DFT results

Q: What does HSE06 give for the (100) surface plane of intermetallic Nb2Fe (I4/mcm) (9.0 Å slab)?
A: The E_vac − EF is 3.3 eV.

Task: estimate the HSE06 result for selenium substituting for sulfur (SeS) (3-fold site) in SnGe4S2Te3 (Cm) (on 1 of 6 sublattice sites) (remark: doubtful: the cells may differ in a second way, such as a distortion that only some of them made, so their differences needn't come from the stated change).
Answer: calculated maximum gap around the Fermi energy 0.856 eV and calculated E_LUMO − E_HOMO 0.856 eV